Calculated properties

## Sb2Te3 in No. 43
SevenNet-0 (machine-learned potential) results
lowest optical phonon at the zone centre (negative if imaginary): 11.75 cm⁻¹

## Pb6CdSe7 in No. 139, +1% biaxial strain parallel to (110)
ωB97X results
remark: doubtful: the k-mesh, or the interpolation on it, may be too coarse
computed smallest direct gap: 7.764 eV

## Ag2TlBiCl6 in No. 146, +3% biaxial strain parallel to (0001)
DFT (PBEsol) results
computed band gap: 2.5 eV

## CoCuTi2 in No. 44
DFT (PBEsol) results
lowest optical phonon at the zone centre (negative if imaginary): 102.8 cm⁻¹

## Nb2Ru in No. 69
SG4 results
density of states within about 0.4 eV of the Fermi level: 0.889 states/eV per atom

## RbK3Na2As2 in P3m1
PET-OMat-S (machine-learned potential) results
volume: 35 Å³/atom

## ZnCd2Ge3As6 in No. 5
PET-MAD-S 1.6 (machine-learned potential) results
transverse speed of sound in a polycrystal: 2.346 km/s
elastic Debye temperature: 268.4 K

## Mg2CdZnSe4 in I-42m
DFT (r2SCAN) results
hole mass (harmonic mean over directions): 0.408 m_e